{"compound": "regular Si-Si bond with added F near the interface of Si4O5N2 on Si(001)", "system": "1.0 Å into the Si from interface 1", "method": "HISS", "remark": "one site in one model; the defect moves or rebonds away from this site; the same calculation in HSE06 missed its lab check", "+1/0 CTL with respect to the VBM of Si [eV]": 1.24, "0/-1 CTL with respect to the VBM of Si [eV]": 1.40}
{"compound": "reaction Ru(O)H(g) + e⁻ → RuH(g) + O⁻(g)", "method": "ωB97M-V//ωB97X-D3(BJ)", "remark": "not checked against measurements; unsure, as CCSD(T) disagrees", "thermodynamic threshold energy at 0 K [eV]": 3.24}
{"compound": "amorphous oxide of Ga and Zn in the atomic ratio 2:1", "system": "Ga atom (bonded to 4 O; 2.77 Å from the defect) at an O vacancy (charge 0; the missing O was bonded to 3 Ga; nearest metals Ga at 1.6 Å, Ga at 1.7 Å, Ga at 2.4 Å, Ga at 2.8 Å and Zn at 3.1 Å)", "method": "LAK on r²SCAN geometries", "remark": "such values missed their lab check; a learned potential made the glass; includes a lasting rearrangement of the glass", "⁷¹Ga QCC (C_Q) [MHz]": 23.6}
{"compound": "uncovered (110) face of tungsten", "system": "Cl atom (bonded to Hf) of intact adsorbed HfCl4, coverage 0.88 per nm²", "method": "PBEsol ΔSCF on r²SCAN+rVV10 geometries", "remark": "its lab check passed, but had no case like this; a charge-transfer final state, so the main line may lie higher", "binding energy of the Cl 2p3/2 photoemission line (zero at the Fermi level, calibrated using one measured line) [eV]": 198.30}
{"compound": "otherwise H-passivated 4H-SiC(000-1) surface with bilayer-high steps", "system": "reaction SiH2Cl2(g) → SiH2Cl* + Cl* (dissociative adsorption) at two neighbouring atoms of a step's edge (bare Si and bare Si), 2.62 nm² cell", "method": "HSE06-D3(BJ)//r²SCAN+rVV10", "remark": "not checked against measurements; a structure isn't fully relaxed; its electronic state is in doubt", "ΔE_rxn from the separated reactants to the product [eV]": -3.59}
{"compound": "V_O with 2 added H near the a-HfO2/a-In3GaZn2O8 interface", "system": "0.1 Å into the amorphous HfO2 from interface 1", "method": "TASK", "remark": "one site in one model; shallow levels aren't counted; the passivant doesn't stay bonded at the defect; a nearby site is lower; a lower state of another sort isn't counted", "equilibrium charge state for EF = E_VBM of a-In3GaZn2O8 [e]": 4, "q at EF = E_CBM of amorphous In3GaZn2O8 [e]": 2}
{"compound": "titanium disilicide", "space_group": "Fddd", "system": "In dissolved, rich limits set by the pure elements or spontaneous vacancies, ignoring other compounds", "method": "RPBE on r²SCAN geometries", "remark": "not checked against measurements", "equilibrium Ea for interstitial diffusion from the ground-state site, Ti-rich [eV]": 4.31, "equilibrium Ea for interstitial diffusion from the ground-state site, Si-rich [eV]": 3.54}
{"compound": "a single Rh adatom at a B step (with a triangular microfacet), with Mn in every second site of its edge, of Rh(111)", "method": "transition-state theory on r²SCAN+rVV10 with PBEsol's prefactor", "remark": "this method missed its lab check on barriers; the adatom is metastable, as it's lower once it enters or rearranges the surface; the added element's arrangement is assumed", "jump rate per path parallel to the step at its foot, 25 °C [s⁻¹]": 63, "jump rate per path parallel to the step at its foot, 100 °C [s⁻¹]": 7600, "jump rate per path parallel to the step at its foot, 250 °C [s⁻¹]": 1.8e+06, "jump rate per path parallel to the step at its foot, 400 °C [s⁻¹]": 3.7e+07}
{"compound": "the reaction CH3C(O)CHC(O)O* → CH3C(CH)O* + CO2* on Cu(111)", "method": "harmonic transition-state theory on RPBE//rev-vdW-DF2", "log10 of the forward rate constant in s⁻¹ at 200 °C": 7.3, "log10 of the forward rate constant in s⁻¹ at 300 °C": 8.5, "log10 of the forward rate constant in s⁻¹ at 400 °C": 9.3, "log10 of the reverse rate constant in s⁻¹ at 300 °C, per site at unit coverages": 0.8}
{"compound": "reaction cyclo[C(CC)CCCHCHCH]* → cyclo[C(C)CCCHCHCH]* + C* on Ru(10-15)", "method": "harmonic transition-state theory on optB88-vdW//rev-vdW-DF2", "remark": "the same calculation in rev-vdW-DF2 missed its lab check on barriers", "log10 of the forward rate constant in s⁻¹ at 200 °C": -2.3, "log10 of the forward rate constant in s⁻¹ at 300 °C": 0.4, "log10 of the forward rate constant in s⁻¹ at 400 °C": 2.3, "log10 of the reverse rate constant in s⁻¹ at 300 °C, per site at unit coverages": 0.0}
{"compound": "N(CH3)2 ligand dissociation on Al/Co-terminated CoAl(110) (Al(N(CH3)2)Cl* → AlCl* + N(CH3)2*)", "method": "harmonic transition-state theory on r²SCAN+rVV10//rev-vdW-DF2", "remark": "the same calculation in rev-vdW-DF2 missed its lab check on barriers; the slab's lower magnetic state isn't used", "log10 of the forward rate constant in s⁻¹ at 200 °C": 8.5, "log10 of the forward rate constant in s⁻¹ at 300 °C": 9.2, "log10 of the forward rate constant in s⁻¹ at 400 °C": 9.6, "log10 of the reverse rate constant in s⁻¹ at 300 °C, per site at unit coverages": 8.9}
{"compound": "Si(001) 2×1 surface without co-adsorbates", "system": "reaction CH3* + H* → CH4(g) (recombinative desorption) at facing atoms of two dimer rows (Si-CH3 and Si-H), 2.36 nm² cell", "method": "HSE06-D3(BJ)//r²SCAN+rVV10", "remark": "r2SCAN+rVV10 missed its lab check on barriers; a bare dimer is flat rather than buckled in some state; a state with two lone dangling bonds may have a lower, spin-polarized form", "E_act [eV]": 2.94, "reverse barrier from the adsorbed products [eV]": 1.40}
{"compound": "unsupported 6-cation-layer HfO2 (101) slab cleaved from the tetragonal P42/nmc phase", "system": "indexed on a 3.6 × 3.6 × 5.2 Å cell, bare, doped with 2 Gd for Hf and 1 O vacancy per 45 Å² cell, dopants in the outermost cation layer", "method": "one-shot HSE06 on r²SCAN+rVV10 orbitals and geometries", "remark": "not checked against measurements; the doped film is only metastable; the k-mesh can miss a band edge; 4f levels left out", "IP (surface near the dopants) [eV]": 7.69, "ionization potential on the side away from the dopants [eV]": 7.83, "electron affinity of the surface near the dopants [eV]": 1.97, "electron affinity of the far surface [eV]": 2.11, "calculated energy band gap (counting any surface states) [eV]": 5.72}
{"compound": "AlH2Br_ads → AlHBr_ads + H_ads on aluminum-terminated Al3Ta(110)", "method": "rev-vdW-DF2", "remark": "this method missed its lab check; the top lies below the separated reactants or products", "transition-state energy relative to the adsorbed reactant [eV]": 0.54, "ETS − E(gas-phase reactant) [eV]": -1.63}
{"compound": "platinum monosilicide", "space_group": "Pnma", "system": "unsupported nanowire of diameter 0.64 nm with its axis along [100], made, 12 atoms per repeat, as Pt6Si6, 300 K, current along the wire", "method": "DFT (r2SCAN)", "remark": "not checked against measurements; partly reconstructed from the ideal cut; gapped, so only thermal carriers conduct and the value is very unsure", "ballistic conductance Gb [G₀]": 0.0067, "Sharvin conductance per unit area [×10¹⁵ S/m²]": 0.0016, "bulk-normalized ballistic conductance per area": 0.0035, "conductivity relative to bulk at the same constant relaxation time": 0.0007}
{"compound": "palladium", "space_group": "Fm-3m", "system": "H interstitial defect, most stable site without zero-point energy, H next to 4 Pd", "method": "DFT (r2SCAN)", "remark": "run without spin, though r2SCAN would give the crystal moments; rough, from a coarse k-mesh", "trace of the relaxation volume tensor [Å^3]": 3.9}
{"compound": "a 4-atom Pt cluster on monolayer WS2", "system": "unreacted with the surface", "method": "HSE06+D3(BJ)//r²SCAN+rVV10", "remark": "the same calculation in r2SCAN+rVV10 missed its lab check", "energy of the heaped or upright form less the flat-lying form [eV]": -1.50}
{"compound": "alpha-quartz silicon(IV) oxide", "system": "N interstitial defect, in its lowest form at each charge", "method": "DFT (r2SCAN)", "remark": "not checked against measurements", "V_rel (q = 0) [Å^3]": 12.1}
{"compound": "N-incorporated SiO2 on the polar surfaces of 4H-SiC", "system": "O vacancy (charge +2; 5.4 Å into the amorphous SiO2 from the interface at the Si face (0001) of 4H-SiC; nearest its centre are Si at 2.5 Å, O at 2.5 Å and O at 2.6 Å) in a stack", "method": "PBEsol on HSE06 geometries", "remark": "atoms' shifts narrowly missed their lab check; one small model of the interface; atoms move off their sites", "defect-induced initial-state Si 2p core-level shift for one atom 2.5 Å from the defect center [eV]": 2.84, "defect-induced initial-state O 1s core-level shift for one atom 2.5 Å from the defect center [eV]": 2.78, "defect-induced initial-state O 1s core-level shift for one atom 2.6 Å from the defect center [eV]": 1.99, "defect-induced initial-state O 1s binding-energy shift for one atom 2.7 Å from the defect center (lower-valued of 2 site types at that distance) [eV]": 1.27, "initial-state contribution to the defect-induced O 1s binding-energy shift ΔEB of an individual atom 2.7 Å from the defect center (algebraically higher of 2 distinct shifts at that distance) [eV]": 1.59, "defect-induced initial-state O 1s binding-energy shift for one atom 2.8 Å from the defect center (lower-valued of 2 site types at that distance) [eV]": 1.30}
{"compound": "interstitial O at the Σ11 (113)[1-10] symmetric tilt grain boundary in fluorite CoSi2", "system": "one solute atom per 0.94 nm²", "method": "DFT (PBEsol)", "remark": "not checked against measurements", "segregation energy of the most favorable segregation site, with respect to an interstitial site in bulk CoSi2 (negative for binding) [eV]": -1.12}
{"compound": "gaseous Mo(iPr-amd)(C5Me5)(NtBu)", "system": "from the crystal with space group P212121, 4 formula units per primitive cell", "method": "r²SCAN on an unrelaxed geometry taken from a crystal", "energy of the S = 1 state relative to the S = 0 state [kJ/mol]": 170}
{"compound": "the gas-phase reaction Se(SiH3)Cl → SeCl + SiH3", "method": "a collision-limit estimate on CCSD(T)//PBE0-D3(BJ)", "remark": "not checked against measurements", "log10 of the upper limit to the high-pressure-limit rate constant (s⁻¹) at 200 °C": -15.2, "log10 of the upper limit to the high-pressure-limit rate constant (s⁻¹) at 300 °C": -9.6, "log10 of the upper limit to the high-pressure-limit rate constant (s⁻¹) at 400 °C": -5.6}
{"compound": "missing O atom with S added, near the boundary of amorphous HfO2 on amorphous InGa3Zn2O8", "system": "0.2 Å into the amorphous HfO2 from interface 1", "method": "DFT (r2SCAN)", "remark": "one site in one model; one charge is only metastable; includes a wider rearrangement of the stack; its depth differs with its charge; the same calculation in HSE06 missed its lab check", "Et − Ev (+4/+3), a-InGa3Zn2O8 [eV]": 2.93}
{"compound": "dinickel silicide", "space_group": "Pnma", "method": "DFT (r2SCAN)", "remark": "not checked against measurements", "ħ²ω_p² (Drude, E ∥ a) [eV²]": 19.9, "ħ²ω_p² (Drude, E ∥ b) [eV²]": 20.5, "squared Drude plasma frequency (ħω_p)² along c [eV²]": 17.8}